First-principles data

Q: What does LC-ωPBE-D3(BJ)/SMD//B3LYP-D4 give for the aqueous cleavage of the Si-O bond of SiF-O at a corner of the cage Si4O6, whose other corners bear H (a cluster model of SiO2) by H3PO4 (3 further explicit waters, etchant at 1 mol/L, associative path) (remark: this method missed its lab check; in ωB97M-V/SMD it lies below a neighboring minimum, so is no barrier from that side)?
A: The relative Gibbs energy of the third transition state (hydrogen transfer, 25 °C, separated reactants = 0) is 11.8 kJ/mol.